Calculated properties

compound	space group	case	method	remark	result
AlV3O9	C2/c	V vacancy, site 8f at 0.12 0.1 0.18, in the growth that favours it most	r2SCAN with HSE06 band edges	further charges may be stable	E_f(q = +2, EF = E_VBM) 2.14 eV; E_f(q = +1, EF = E_VBM) 3.19 eV; E_f(q = 0, EF = E_VBM) 5.84 eV; E_f(q = -1, EF = E_VBM) 7.52 eV; E_f(q = -2, EF = E_VBM) 10.75 eV; E_f(q = -3, EF = E_VBM) 14.38 eV
Ba2YAlSe5	P-1	Zr on Y's site	DD-RSH-CAM	further charges may be stable	donor level (+/0) above Ev 2.41 eV; donor ionization energy (+/0) 0.63 eV